First-principles data

Within WC, Pb5C3Ge2 (space group P3m1, no. 156) is found to have a density of states N(E) averaged over approximately EF ± 0.2 eV of 0.287 states/eV per atom.
Hf2N (dihafnium nitride) (space group P4_2/mnm, no. 136) was studied in PBEsol, where its density of states N(E) averaged over approximately EF ± 0.2 eV equals 0.409 states/eV per atom.
Ag4Ca3Sr (space group P3m1, no. 156) (fixed SrCa3Cu4 cell) was studied in BLYP, where its density of states N(E) averaged over approximately EF ± 0.2 eV equals 0.658 states/eV per atom.
Within SOGGA11, γ-Ni3Mo (under biaxial strain of -1.2% in the (010) plane) is found to have a density of states N(E) averaged over approximately EF ± 0.2 eV of 0.890 states/eV per atom.
Within r2SCAN+SOC, Hf3Sc2N4 (space group P-3m1, no. 164) is found to have a density of states N(E) averaged over approximately EF ± 0.2 eV of 0.276 states/eV per atom.
Within r²SCAN, ScP (scandium phosphide) (space group P-6m2, no. 187) (+3% strain along [11-20], no Poisson relaxation) is found to have a density of states N(E) averaged over approximately EF ± 0.2 eV of 0.124 states/eV per atom, an elastic strain energy of 8.422 meV/atom and a stress along the uniaxial loading direction (positive for tension) of 4.624 GPa.
Within vdW-DF, Co4RuNi (space group P-6m2) is found to have a density of states N(E) averaged over approximately EF ± 0.2 eV of 0.986 states/eV per atom, a spin polarisation of the electronic states near the Fermi level of -39.87 % and a maximum spin magnetic moment on a single atom of 1.630 μB.
Within HSE12, Fe2Si (diiron silicide) (space group P-3m1, no. 164) (+1.6% strain along [0001], no Poisson relaxation) is found to have a density of states N(E) averaged over approximately EF ± 0.2 eV of 0.290 states/eV per atom, a spin polarisation of the electronic states near the Fermi level of -30.89 % and a maximum spin magnetic moment on a single atom of 3.063 μB.
Within PBEsol, SnHf3 (space group Pm-3m, no. 221) is found to have a density of states N(E) averaged over approximately EF ± 0.2 eV of 0.956 states/eV per atom and an average vF of 3.132 10⁵ m/s.
Within r²SCAN, Sn3Al3Cu4 (space group P3m1, no. 156) (remark: doubtful) is found to have a density of states N(E) averaged over approximately EF ± 0.2 eV of 0.255 states/eV per atom.
Within r²SCAN, PtIr2Si2 (space group P-3m1) is found to have a density of states N(E) averaged over approximately EF ± 0.2 eV of 0.461 states/eV per atom.
monoclinic niobium ditelluride (under biaxial strain of +4.5% in the (010) plane) was studied in MS-B86bl, where its density of states N(E) averaged over approximately EF ± 0.2 eV equals 0.442 states/eV per atom.
HgV (space group R-3m, no. 166) was studied in vdW-DF-cx (remark: not the ground state), where its density of states N(E) averaged over approximately EF ± 0.2 eV equals 1.129 states/eV per atom, its average vF equals 2.775 10⁵ m/s, its spin polarisation of the electronic states near the Fermi level equals 8.52 % and its maximum spin magnetic moment on a single atom equals 0.554 μB.
Within rev-vdW-DF2, Ti3SiC4 (space group P-6m2, no. 187) is found to have a density of states N(E) averaged over approximately EF ± 0.2 eV of 0.194 states/eV per atom.
Within vdW-DF-C09, PtFe2 (space group P-3m1, no. 164) (at a pressure of 20 GPa) is found to have a density of states N(E) averaged over approximately EF ± 0.2 eV of 1.179 states/eV per atom, a spin polarisation of the electronic states near the Fermi level of -72.21 % and a maximum spin magnetic moment on a single atom of 2.736 μB.
Within PBEsol, K2TaCl6 (potassium hexachlorotantalate(IV)) (space group Fm-3m, no. 225) (biaxially strained by +1% in the (110) plane, cell otherwise fixed) is found to have a density of states N(E) averaged over approximately EF ± 0.2 eV of 0.918 states/eV per atom, an elastic strain energy of -0.113 meV/atom and an average in-plane stress (tensile positive) of 0.377 GPa.
Within HSE06, In3AgAu3Sb2 (space group I-4m2, no. 119) (under biaxial strain of -3% in the (110) plane) is found to have a density of states N(E) averaged over approximately EF ± 0.2 eV of 0.240 states/eV per atom and an average in-plane stress (tensile positive) of -2.193 GPa.
Pd2LaGeSb (space group P4/nmm, no. 129) was studied in PBEsol, where its density of states N(E) averaged over approximately EF ± 0.2 eV equals 0.413 states/eV per atom.
Within HSE06, Co2SiGe (space group P2_1, no. 4) (fixed Ru2SiGe cell) is found to have a density of states N(E) averaged over approximately EF ± 0.2 eV of 0.159 states/eV per atom.
Cr2Nb2VN5 (space group Imm2, no. 44) was studied in HSE06, where its density of states N(E) averaged over approximately EF ± 0.2 eV equals 0.252 states/eV per atom, its spin polarisation of the electronic states near the Fermi level equals -36.66 % and its maximum spin magnetic moment on a single atom equals 2.457 μB.
SnSc2BaO6 (space group P4/mmm, no. 123) (fixed BaAl2SnO6 cell) was studied in PBEsol, where its density of states N(E) averaged over approximately EF ± 0.2 eV equals 0.379 states/eV per atom.
Au2CuSn4 (space group C2/m) (+4.5% biaxial strain in the (010) plane) was studied in OFR2, where its density of states N(E) averaged over approximately EF ± 0.2 eV equals 0.389 states/eV per atom.
Within vdW-DF2, Ag3Cl5 (space group C2/m, no. 12) (uniaxial [010] strain of +3%) is found to have a density of states N(E) averaged over approximately EF ± 0.2 eV of 0.366 states/eV per atom, an elastic strain energy of 0.796 meV/atom and a stress along the uniaxial loading direction (positive for tension) of 0.620 GPa.
L12 InAg3 was studied in MS2, where its density of states N(E) averaged over approximately EF ± 0.2 eV equals 0.299 states/eV per atom and its average vF equals 12.20 10⁵ m/s.
Within PBEsol, AuNb4 (space group Fmmm, no. 69) (+2.4% strain along [001], no Poisson relaxation) is found to have a density of states N(E) averaged over approximately EF ± 0.2 eV of 0.869 states/eV per atom, an elastic strain energy of 7.374 meV/atom and a stress along the uniaxial loading direction (positive for tension) of 6.441 GPa.
Within HSE06, CrB-type scandium monosilicide is found to have a density of states N(E) averaged over approximately EF ± 0.2 eV of 0.381 states/eV per atom and an average vF of 6.120 10⁵ m/s.
Within PBEsol+SOC, Co2MgCaSi2 (space group P-3m1, no. 164) (at a pressure of 9 GPa) is found to have a density of states N(E) averaged over approximately EF ± 0.2 eV of 0.645 states/eV per atom, a maximum spin magnetic moment on a single atom of 0.201 μB and a maximum absolute local orbital moment of 0.003 μB.
Cr2AsTe6 (space group P-31m) (on the lattice of Cr2SbTe6) was studied in r2SCAN+rVV10, where its density of states N(E) averaged over approximately EF ± 0.2 eV equals 0.556 states/eV per atom, its spin polarisation of the electronic states near the Fermi level equals 0.82 % and its maximum spin magnetic moment on a single atom equals 3.104 μB.
Within WC, In3Sb2As (space group I4/mmm, no. 139) (uniaxial [110] strain of +1.6%) is found to have a density of states N(E) averaged over approximately EF ± 0.2 eV of 0.588 states/eV per atom.
Zr2NbSe3Te2S (space group Cm, no. 8) was studied in HSE06+D3(BJ), where its density of states N(E) averaged over approximately EF ± 0.2 eV equals 0.216 states/eV per atom.
Within vdW-DF2, FeInMgCl6 (space group P312, no. 149) is found to have a density of states N(E) averaged over approximately EF ± 0.2 eV of 0.848 states/eV per atom, a spin polarisation of the electronic states near the Fermi level of -57.30 % and a maximum spin magnetic moment on a single atom of 3.572 μB.
EuOBr (europium oxybromide) (space group P4/nmm, no. 129) (uniaxial [001] strain of +0.8%) was studied in rev-vdW-DF2, where its density of states N(E) averaged over approximately EF ± 0.2 eV equals 1.822 states/eV per atom, its spin polarisation of the electronic states near the Fermi level equals 100 %, its maximum spin magnetic moment on a single atom equals 6.088 μB, its elastic strain energy equals -0.065 meV/atom and its stress along the uniaxial loading direction (positive for tension) equals 0.072 GPa.